Calculated properties

CaMgF4 in Cmmm, +1.2% uniaxial strain parallel to [100]; MACE-MPA-0 (machine-learned potential); energy relative to the unstrained cell: 0.832 meV/atom; uniaxial stress, positive in tension: 1.589 GPa
Hg2AsF in R3m, P = 10 GPa; PBE; density of states within about 0.2 eV of the Fermi level: 0.258 states/eV per atom; mean Fermi velocity: 6.494 10⁵ m/s